formula	space group	case	theory	remark	result	measured
MnZn	Pm-3m	(110) surface, 8.5 Å film	DFT-LDA	not the ground state	surface energy γ 2.60 J m-2	-
Zr3NbW2N6	Cm	-	r2SCAN meta-GGA	-	W–neighbour distance averaged over the 6 closest atoms 2.285 Å	-
Sb4Se5S	-	sheet	r2SCAN meta-GGA	doubtful: it includes the strain energy of another functional's geometry	formation energy -0.25 eV/atom	-
(110)-oriented ScAlN2 surface	P4/mmm, tetragonal	17.2 Å film	DFT (PBEsol)	-	ionization potential 3.66 eV	-
ScInN2	-	thin (010)-oriented layer, about 9 Å thick, with Y for the outermost Sc	LAK	-	electron affinity 1.90 eV	-
NiCuAl3	P3m1, trigonal	-	EAM (force field)	-	elastic stiffness c44 18.28 GPa	-
ZnInAlS4	R3m, rhombohedral	tin-on-indium substitution (Sn_In), 1 in 4	PBEsol+D3(BJ)	doubtful	calculated widest DOS gap near the Fermi level EF 0.588 eV	-
Ti2HfCN2	I4/mmm, tetragonal	tin-on-titanium substitution (Sn_Ti), 1 in 10	PW91	-	average DOS within approximately ±0.4 eV of the Fermi level 0.346 states/eV per atom	-
In (indium)	Im-3m, cubic	(111) surface plane, 6.6 Å film	PET-OMAD-S (machine-learned potential)	-	surface energy γ 0.46 J m-2	In (I4/mmm): mean surface energy = 0.63 J/m² (generally measured just below melting point)
(100)-oriented RuPdGe2 surface	P21, monoclinic	4.8 Å film	SevenNet-0 (machine-learned potential)	-	surface energy γ 0.73 J m-2	-
Y2TaNbO8	C2, monoclinic	phosphorus-on-oxygen substitution (P_O) (site 4 of 4), 1 in 16	SevenNet-l3i5 (machine-learned potential)	-	substitutional energy 6.40 eV	-
(001)-oriented orthorhombic nickel germanide surface	Pnma, orthorhombic	8.5 Å film	PET-OMat-S (machine-learned potential)	-	surface energy γ 1.25 J m-2	-
Ag2BrI	R3m	-	DFT-LDA	-	calculated widest DOS gap near the Fermi level EF 0.776 eV; calculated HOMO-LUMO gap 0.776 eV	-
LaYTa2O8	C2, monoclinic	neutral yttrium-on-tantalum antisite (Y_Ta) (site 1 of 2), 24-atom cell	DFT (PBEsol)	-	calculated widest DOS gap near the Fermi level EF 4.002 eV; calculated HOMO-LUMO gap 0.000 eV	-
Sn2PtS4Se2	-	2D sheet	DFT (PBEsol)	-	ionization potential 6.27 eV	-
(11-20)-oriented IrAl3 surface	R-3m, rhombohedral	7.2 Å film	r2SCAN meta-GGA	-	surface energy γ 1.63 J m-2	-
1T-tantalum diselenide	P-3m1, trigonal	2D sheet, 2 layers	PBE+D3(BJ)	-	average DOS within approximately ±0.2 eV of the Fermi level 0.532 states/eV per atom	-
Ge5Si9	R3m	neutral Si vacancy (site 5 of 9), 42-atom cell, Si-rich	DFT (PBE)	doubtful: it includes the strain energy of another functional's geometry	defect formation energy 2.33 eV	-
(11-20)-oriented GaAlNAs surface	P3m1, trigonal	5.3 Å film	DFT-LDA	-	electron affinity 4.85 eV	-
As4Se3S3	-	2D sheet	DFT (PBEsol)	doubtful	ionization potential 5.39 eV	-
Pb2MgSeTe2	I4mm	(110) surface, 9.4 Å film	PET-OMat-S (machine-learned potential)	-	surface energy γ 0.17 J m-2	-
CdZnNF	P3m1	(11-20) surface, 5.1 Å film	DFT (PBEsol)	doubtful: the gap is so narrow that the bands may be crossed or inverted	calculated smallest direct gap 0.093 eV	-
Bi2O2Se	I4/mmm	(100) surface, 3.9 Å film	PBE0	-	electron affinity 2.80 eV	-
Hf2ZrTiCl12	P-31m, trigonal	-	PBE+D3(BJ)	-	average DOS within approximately ±0.4 eV of the Fermi level 0.304 states/eV per atom	-